## HfNbWC<sub>3</sub> (P3m1, trigonal), Sc-on-Hf substitution, site fraction 1/4
SG4 results
DOS within ~0.4 eV of E<sub>F</sub>: 0.282 states/eV per atom

## TiWSi (Pnma, orthorhombic), (1 0 0) slab, thickness t = 10.0 Å
r²SCAN results
DOS within ~0.2 eV of E<sub>F</sub>: 0.650 states/eV per atom

## LaNiO2 (P4/mmm), Al substituting for Ni, 1 in 8
GGA-PBEsol results
DOS within ~0.4 eV of E<sub>F</sub>: 0.196 states/eV per atom
spin polarization ratio near the Fermi energy: -19.98 %
total spin magnetic moment of the cell: 1.428 μ_B
maximum site-projected spin moment: 0.766 μ_B

## potassium uranate (K<sub>2</sub>UO<sub>4</sub>) (I4/mmm, tetragonal), (0 0 1) slab, thickness t = 13.2 Å
HSE results
valence band maximum below the vacuum level: 4.79 eV

## Sc2Ru6B (Fm-3m)
r²SCAN results
ΔH<sub>f</sub>: -0.27 eV per atom

## MgZr2N3 (Pnma), (001) surface, 4.8 Å film
HSE results
remark: doubtful: it includes the strain energy of another functional's geometry
γ<sub>surf</sub>: 2.86 J/m^2

## MnGe (P6/mmm), (10-10) surface, 15.9 Å film
optB86b-vdW results
remark: doubtful: it includes the strain energy of another functional's geometry
γ<sub>surf</sub>: 1.71 J/m^2

## Cd<sub>2</sub>HfTiO<sub>6</sub> (R3, rhombohedral)
GGA-PBEsol results
cell volume per atom: 12.4 Å3/atom

## Cu3Au-type MnPt<sub>3</sub>, Co-on-Mn substitution, doped with 11.1% cobalt
PBEsol+SOC results
DOS within ~0.4 eV of E<sub>F</sub>: 0.901 states/eV per atom
total spin magnetic moment of the cell: 36.65 μ_B
maximum site-projected spin moment: 3.654 μ_B
maximum absolute local orbital moment: 0.061 μ_B

## RbTaSBr<sub>4</sub> (C2, monoclinic), neutral antisite Br on the S sublattice, 28 atoms/cell
r²SCAN results
calculated largest spacing between adjacent energy levels near the Fermi level: 1.552 eV
calculated HOMO-LUMO energy gap ΔE<sub>HL</sub>: 0.435 eV

## GaBNP (P3m1, trigonal), neutral Ga interstitial, relative to the pure elements, supercell of 36 atoms
HSE results
remark: doubtful: it includes the strain energy of another functional's geometry
formation energy E<sub>f</sub>: 8.02 eV

## Fe<sub>2</sub>Ge, thin (110)-oriented layer, thickness ~11 Å, Ru replacing the outermost Fe atoms
PBEsol+DMFT results
long-time d-shell moment in the paramagnet (maximum over sites): 1.467 μ_B
largest instantaneous d-shell magnetic moment: 2.164 μ_B
quasiparticle mass enhancement: 3.210